Calculated properties

We ran HSEsol on tetragonal Al2CaS4 (No. 97) (+1.6% strain along [100], no Poisson relaxation) (remark: doubtful) and found that its reciprocal of the direction-averaged inverse hole effective mass is 1.050 m_0.

When rhombohedral HgNa4P2 (No. 166) (+1.5% strain along [0001], no Poisson relaxation) is calculated with DFT-PBEsol, the reciprocal of the direction-averaged inverse hole effective mass is 0.730 m_0, the strain energy per atom is 0.923 meV per atom and the uniaxial stress (+ tensile, − compressive) is 0.951 GPa.

When orthorhombic Mg4SSe3 (No. 38) is calculated with DFT-r2SCAN, the reciprocal of the direction-averaged inverse hole effective mass is 0.608 m_0.

We ran mTASK on monoclinic Mg2GeO4 (No. 12) (same cell size and shape as Mg2SnO4) (remark: doubtful: a control may not isolate what it is meant to, or may not be quite as described) and found that its reciprocal of the direction-averaged inverse hole effective mass is 2.402 m_0 and its median optical transition energy is 13.12 eV.

When rhombohedral SrCaPBr (No. 160) is calculated with DFT-PBEsol, the reciprocal of the direction-averaged inverse hole effective mass is 0.667 m_0.

When K2TiBr4I2 (C2/m) is calculated with WC (remark: doubtful), the reciprocal of the direction-averaged inverse hole effective mass is 1.567 m_0.

When rhombohedral BiInKCs (No. 160) (under 1.5 GPa) is calculated with DFT-r2SCAN, the reciprocal of the direction-averaged inverse hole effective mass is 0.651 m_0.

When monoclinic Al6GaIn3As6Sb4 (No. 5) is calculated with DFT-r2SCAN, the reciprocal of the direction-averaged inverse hole effective mass is 0.174 m_0.